compound	case	functional	remark	result
HF2⁻-mediated Hf–O bond cleavage in Hf(OH)3–OAl(OH)2(H2O) in water, a cluster model of doped or mixed HfO2	3 additional explicit water molecules, 1 M etchant, pathway in which the metal first binds the incoming group	ωB97M-V/SMD//B3LYP-D4	this method missed its lab check; includes the metal's uptake of water; the metal may hold too few waters; forms with a further bridge, which can be much lower, were left out	Gibbs free energy of the reactant complex relative to the separated reactants at 25 °C -81.1 kJ mol⁻¹; free energy of the Hf–F bond-forming transition state TS1 relative to the isolated reactants at 25 °C -43.9 kJ mol⁻¹; ΔG of TS2 vs. separated reactants (Hf–F formation, 25 °C) -80.8 kJ mol⁻¹; free energy of the third transition state (Hf-O bond breaking) with respect to the isolated reactants at 25 °C -100.5 kJ mol⁻¹
B-O bond-breaking step in the acid hydrolysis of borosilicate glass by aqueous H3O⁺ (cluster model B(OH)2-OSi(OH)3)	associative attack at 1 molar etchant, with 4 more water molecules included explicitly	ωB97M-V/C-PCM//B3LYP-D4	this method missed its lab check; probably too high, as the hydronium must stay beside the bond	Gibbs free energy of the reactant complex relative to the separated reactants at 25 °C 33.0 kJ mol⁻¹; free energy of the B–O bond-forming transition state TS1 relative to the isolated reactants at 25 °C 56.6 kJ mol⁻¹; Gibbs free energy of the first intermediate (adduct) relative to the separated reactants at 25 °C 54.6 kJ mol⁻¹; G(INT2, adduct) − G(separated reactants) at 25 °C 65.8 kJ mol⁻¹; free energy of the third transition state (B-O bond breaking with hydrogen transfer) with respect to the isolated reactants at 25 °C 71.4 kJ mol⁻¹; ΔG of the product complex vs. separated reactants (25 °C) 36.2 kJ mol⁻¹
Si-Si bond cleavage in SiH2(NH2)-SiH3 by OH⁻ in aqueous solution (Si-rich SiN_x cluster model)	associative attack at 1 molar etchant, with 3 more water molecules included explicitly	r2SCAN-D4/SMD//B3LYP-D4	this method missed its lab check	Gibbs free energy of the reactant complex relative to the separated reactants at 25 °C 25.5 kJ mol⁻¹; ΔG‡(TS1) vs. separated reactants (Si–O formation + H transfer, 25 °C) 32.4 kJ mol⁻¹; Gibbs free energy of the first intermediate (adduct) relative to the separated reactants at 25 °C 15.1 kJ mol⁻¹; Gibbs free energy of TS2 (Si–Si bond cleavage) relative to the separated reactants at 25 °C 33.4 kJ mol⁻¹; G(INT2) − G(separated reactants) at 25 °C (bond broken, new group on the center) -0.9 kJ mol⁻¹; ΔG(TS3, H transfer) vs. separated reactants at 25 °C -5.0 kJ mol⁻¹
hydrolysis of the Si–C bond of SiF3-CH3 (a low-k organosilicate cluster model) in aqueous solution	pure water, 6 explicit water molecules added, via the associative pathway	LC-ωPBE-D3(BJ)/SMD//B3LYP-D4	this method missed its lab check	Gibbs free energy of the reactant complex relative to the separated reactants at 25 °C 25.9 kJ mol⁻¹; free energy of the Si–O bond-forming transition state TS1 relative to the isolated reactants at 25 °C 38.9 kJ mol⁻¹; Gibbs free energy of the first intermediate (adduct) relative to the separated reactants at 25 °C 31.7 kJ mol⁻¹; G(INT2, adduct) − G(separated reactants) at 25 °C 20.6 kJ mol⁻¹; relative Gibbs free energy G_rel of TS3 versus separated reactants, Si-C bond breaking and H transfer, 25 °C 140.8 kJ mol⁻¹; ΔG of the product complex vs. separated reactants (25 °C) -68.5 kJ mol⁻¹